Computed values

- Pd4InBi7 (P-43m): r2SCAN formation energy per atom -0.22 eV/atom
- SrAl<sub>2</sub>S<sub>4</sub> (Cccm, #66): HSEsol formation energy per atom -1.64 eV/atom
- ZrSiS (P4/nmm, #129): r2SCAN formation energy per atom -1.36 eV/atom
- α-Cu(IO<sub>3</sub>)<sub>2</sub>: r²SCAN+U formation energy per atom -0.49 eV/atom; vs experimental value: Cu(IO3)2 (phase not stated): formation enthalpy = -389.5 kJ/mol (298 K)
- Ba<sub>16</sub>Ag<sub>15</sub>SiSb<sub>15</sub>Te (Amm2, #38): HSEsol formation energy per atom -0.89 eV/atom
- Ba<sub>3</sub>IrO<sub>6</sub> (C2/m, #12): r2SCAN formation energy per atom -2.23 eV/atom
- Ti<sub>3</sub>AlGeSi<sub>4</sub> (I4<sub>1</sub>/amd, #141): r2SCAN formation energy per atom -0.53 eV/atom
- Cs<sub>2</sub>CuAlCl<sub>2</sub>F<sub>4</sub> (P2<sub>1</sub>/m, #11): HSE06 formation energy per atom -2.64 eV/atom
- Li<sub>2</sub>H<sub>4</sub>TeO<sub>6</sub> (C2/m, #12): r²SCAN+rVV10 formation energy per atom -1.36 eV/atom
- Hf3Pd2CuInSn2 (P3m1): r2SCAN formation energy per atom -0.58 eV/atom
- SrLaSiO<sub>3</sub>N (Pnma, #62): r2SCAN formation energy per atom -2.91 eV/atom
- Sr<sub>3</sub>PdO<sub>4</sub> (P2/m, #10): r2SCAN formation energy per atom -2.41 eV/atom
- SrPt (Fm-3m): r2SCAN formation energy per atom -0.69 eV/atom
- Al<sub>2</sub>VO<sub>4</sub>(PO<sub>4</sub>) (C2, #5): r2SCAN formation energy per atom -2.83 eV/atom
- Y<sub>2</sub>PtGe<sub>6</sub> (Cmce, #64): r2SCAN formation energy per atom -0.66 eV/atom
- K<sub>3</sub>Y<sub>2</sub>Zr<sub>4</sub>Co<sub>4</sub>Bi<sub>5</sub>Se<sub>2</sub> (R3m, #160): r²SCAN+rVV10 formation energy per atom -0.74 eV/atom
- YNi<sub>2</sub> (P6/mmm, #191): LDA formation energy per atom -0.39 eV/atom
- TlBiTe<sub>2</sub> (R-3m, #166), non-spin-polarized: r²SCAN+rVV10 formation energy per atom -0.34 eV/atom
- CuMgTeI (P-42<sub>1</sub>m, #113): HSE06 formation energy per atom -0.70 eV/atom
- SrIn<sub>2</sub>SiSeS<sub>5</sub> (P3<sub>1</sub>, #144): HSE06+D3 formation energy per atom -1.04 eV/atom
- Ti<sub>6</sub>Sn<sub>4</sub>W<sub>3</sub>MoO<sub>32</sub> (P1, #1): r²SCAN+rVV10 formation energy per atom -2.58 eV/atom
- BaMg<sub>16</sub>Zn<sub>15</sub>Te<sub>32</sub> (I-42m, #121): r2SCAN formation energy per atom -0.82 eV/atom
- K3TaO4 (Pmn21): r2SCAN formation energy per atom -2.44 eV/atom
- CsScO2 (P21/m): r²SCAN+rVV10 formation energy per atom -2.91 eV/atom